| compound | system | method | remark | result |
|---|---|---|---|---|
| amorphous In-Ga-Sn-O (In:Ga:Sn = 1:1:1) | - | r2SCAN meta-GGA | a learned potential made the glass; this method missed its lab check | density 6.24 g/cm³ |
| dissociation of adsorbed Cu(acac)2 into Cu(CH$_3$C(O)CHC(CH$_2$)O)(acac)* and H* over Al-terminated θ-CuAl$_2$(001) at a precoverage of 5.5 CH$_3$ per nm² | 1.83 nm² cell, acac: acetylacetonate | rev-vdW-DF2 | this method missed its lab check on clean surfaces' barriers; the surface itself rearranges; the layer rearranges into a higher form than its reference, and a lower one may exist; any barrier to entering the layer is left out | transition-state energy referenced to the vapor-phase reactant -2.43 eV |
| LiF(100) facet | ligand transfer F* + BF2Cl → Cl* + BF3, which hands Cl to a top Li atom (originally bonded to 5 F), simulation cell with a 1.18 nm² cross-section parallel to the surface | HSE06-D3(BJ)//r2SCAN+rVV10 | r2SCAN+rVV10 missed its lab check on barriers; a lower path may exist; the product has a lower form; the saddle may be that of another motion | effective activation energy E$_a$,eff (largest uphill climb from any state to a later one, desorption included) 2.20 eV |
| a regular C-O bond near the interface of SiO2 on 4H-SiC(1-100) | 0.4 Å into the amorphous SiO2 from interface 1, total charge 0, reaction: C-O + HF → C-F + H-O | HSE06 hybrid DFT | one path at one site in one model; may include a change elsewhere in the stack; not checked against measurements | relative energy of the initial state (zero: separated neutral site and HF gas molecule) 0.05 eV; TS energy referenced to the separated reactants, neutral site and gas-phase HF 2.18 eV; relative energy of the final state (zero: separated neutral site and HF gas molecule) 1.21 eV |
| amorphous indium-zinc oxide (5:1 In:Zn) | O atom (neighbours In at 2.10 Å (which has 5 O), In at 2.17 Å (5 O), In at 2.27 Å (6 O), In at 2.34 Å (5 O); 2.79 Å from the defect) at an O vacancy with one H 3.6 Å away (charge 0; as H on metal; the missing O was bonded to 4 In; the metals nearest to the vacant site are In at 2.0 Å, In at 2.2 Å, In at 2.4 Å, In at 2.5 Å and In at 3.5 Å) | r2SCAN meta-GGA | not checked against measurements; a learned potential made the glass; it may ionize in a larger cell; this form is never the stable one in HSE06 | ¹⁷O isotropic hfcc -38.0 MHz; ¹⁷O hyperfine coupling A$_{xx}$ (smallest-magnitude principal value) -31.2 MHz; intermediate-magnitude principal component of the oxygen-17 hyperfine interaction -31.6 MHz; ¹⁷O hyperfine tensor eigenvalue of greatest magnitude -51.1 MHz |
| clean (111) surface of iridium | band of the C-H stretch of CH bonded to two C and Ir (2 modes per cell) at the reacting site after the step Pt(MeCp)Me3 → Pt(MeCp)Me2* + Me*, cell covering 1.0 square nanometres | DFT (PBEsol) | such values missed their lab check in r2SCAN+rVV10; other bonds also changed, which the equation doesn't show; the product may have lower forms | intensity-weighted band center in the harmonic approximation 2952 cm-1 |
| near-interface Si dangling bond (back bonds: 2 Si, 1 O) in HfSiO$_4$ on Si(001) | 0.6 Å into the Si from interface 2, the lower (001) face of Si against HfSiO4, total charge 0, reaction: Si-H + H′2 → Si-H′ + HH′ | RPBE + transition-state theory with a kT/h prefactor | one path at one site in one model; the same calculation in HSE06 missed its lab check | log10 of the forward rate constant (s⁻¹) from the ZPE-corrected barrier at 125 °C -10.5; log10 of the forward rate constant (s⁻¹) from the ZPE-corrected barrier at 400 °C -0.7; log10 of the reverse-reaction rate per second with zero-point vibrational energy correction, 125 °C -12.2; log10 of the reverse-reaction rate per second with zero-point vibrational energy correction, 400 °C -1.7 |
| amorphous In$_3$GaZn$_2$O$_8$ capped with amorphous HfO$_2$ | O atom (bonded to 3 Hf at 2.00 to 2.10 Å; 2.3 Å from the defect's centre; 3.2 Å into the amorphous HfO2 from the interface) at an O vacancy (charge +2; 5.5 Å into the amorphous HfO2 from the interface) in a stack | PBEsol ΔSCF on HSE06 geometries | atoms' shifts narrowly missed their lab check; one small model of the interface; includes a wider rearrangement of the stack; atoms move off their sites; not converged with the cell's size | O 1s XPS peak shift toward higher binding energy from the average position inside the amorphous HfO$_2$ before the defect is introduced 0.26 eV; initial-state part of ΔE$_B$(O 1s) w.r.t. the mean E$_B$ of interior sites in amorphous HfO$_2$ with the defect absent 0.17 eV |